First-principles data

| crystal | system | theory | quadrupole interaction constant eQV_zz/h for zirconium-91 [MHz] | η | Voronoi atomic spin population ρ [electrons] | atomic s spin population ρ_s (PAW sphere) [electrons] | integrated p spin density inside the atomic PAW sphere [electrons] | d-projected spin magnetization within the atom's PAW sphere [electrons] |
|---|---|---|---|---|---|---|---|---|
| monoclinic zirconium(IV) oxide | complex formed by a N-on-O substitution and a Cl-on-O substitution, charge +3, spin 1/2, on the O site with 3 Zr at a mean 2.09 Å and the O site with 3 Zr at a mean 2.09 Å, about C1 symmetry, nucleus: Zr with 7 O at 2.07 to 2.29 Å, 3.02 Å from the atom with the most spin | HSE06 | -41.2 | 0.10 | 0.006 | 0.002 | 0.001 | 0.003 |